We ran ωB97X-D3(BJ) on the transition state of the gas-phase ligand exchange SiBr(CH3)3 + Al(CH3)3 → Si(CH3)4 + Al(CH3)2Br (singlet path) and found that its incipient Al–Br bond distance is 2.43 Å and its BO_Mayer(Al–Br) of the forming bond is 0.60.